Task: estimate the optB88-vdW//rev-vdW-DF2 result for the reaction CH3CCHCCH* + O* → CH2CCHCCH* + OH* on Mo(321) (remark: the same calculation in rev-vdW-DF2 missed its lab check).
Answer: activation energy E$_a$ (reference: reactants adsorbed separately) 1.69 eV